HSE06 (relaxed in HSE06) gives self-trapped holes (a peroxide at charge +2) in amorphous Ga-Zn oxide (Ga:Zn = 1:2) (localized within a few Å of a VBM O site, initial d(O–Zn) = 1.94, 1.95, 1.99, 2.04 Å) (remark: a learned potential made the glass; not checked against measurements, and a related check on crystals missed; one site in one model) a charge-state transition level (2+/0) under the CBM of 2.35 eV, a charge-state transition level (2+/+) under the CBM of 2.33 eV, a charge-state transition level (+/0) under the CBM of 2.38 eV, a charge-state transition level (2+/0) referenced to the VBM of 0.44 eV, a charge-state transition level (2+/+) referenced to the VBM of 0.46 eV and a charge-state transition level (+/0) referenced to the VBM of 0.42 eV.
DD-PBE0 gives chlorine incorporated in place of oxygen in an amorphous oxide of In, Ga and Zn in the atomic ratio 4:2:3 (O site originally coordinated by three In atoms at 2.10, 2.11 and 2.18 Å) (remark: a learned potential made the glass; not checked against measurements; one site in one model; may include the glass's own relaxation; includes a lasting rearrangement of the glass) a charge-state transition level (+/−) under the CBM of -0.59 eV.
hybrid DFT (HSE06) gives O interstitial in 1:2:1 (In:Ga:Zn) amorphous In-Ga-Zn oxide (at a site where it rests at charge 0 as a peroxide ion, with O bonded to In at 2.11 Å, In at 2.21 Å, and O bonded to Zn at 2.03 Å, Zn at 2.21 Å, In at 2.25 Å) (remark: a learned potential made the glass; not checked against measurements, and a related check on crystals missed; a single hole may be bound too weakly; one site in one model) a charge-state transition level (0/−) under the CBM of 0.12 eV, a charge-state transition level (−/2−) under the CBM of 1.43 eV, a charge-state transition level (0/−) referenced to the VBM of 2.65 eV and a charge-state transition level (−/2−) referenced to the VBM of 1.34 eV.
hybrid DFT (HSE06) predicts that interstitial H in amorphous In-Sn-Zn oxide (In:Sn:Zn = 3:1:2) (mean over sites) (remark: a learned potential made the glass; not checked against measurements; the RPA puts such levels lower in energy; some of its traps are shallow in r2SCAN, and may ionise in a larger cell) has a charge-state transition level (+/−) under the CBM of -0.93 eV and a depth of the ε(+1/-1) transition level below the CBM, after any downhill hop at each charge of -0.94 eV.
HISS predicts that interstitial H in amorphous In-Ti-O with an In/Ti atomic ratio of 5/1 (155-atom supercell, sample 1) (remark: a learned potential made the glass; not checked against measurements) has a (+1/-1) CTL below the CBM (minimum-energy site for each charge, hydridic H only at -1) of -0.64 eV and an energy separation EC − ET for the +1/-1 transition between the lowest-energy sites of the two charge states of -0.30 eV.
HISS gives chlorine incorporated in place of oxygen in an amorphous oxide of In, Ga and Zn in the atomic ratio 1:1:2 (fourfold O site in the pristine host, with Ga at 1.88 Å and Zn at 2.02, 2.07 and 2.08 Å) (remark: a learned potential made the glass; not checked against measurements; one site in one model; one of its charges may have a lower form; may include the glass's own relaxation) a charge-state transition level (+/−) under the CBM of -1.23 eV.
hybrid DFT (HSE06) predicts that interstitial H in amorphous Ga-Sn-O with an Ga/Sn atomic ratio of 1/1 (mean value over the sites) (remark: a learned potential made the glass; not checked against measurements; the RPA puts such levels lower in energy) has a (+1/-1) transition level below the conduction band minimum (only hydride configurations counted for charge -1) of -1.05 eV.
DD-PBE0 gives interstitial H in amorphous In-Sn oxide (In:Sn = 9:1) (mean over sites) (remark: a learned potential made the glass; not checked against measurements) a (+1/-1) transition level below the conduction band minimum (only hydride configurations counted for charge -1) of -1.23 eV.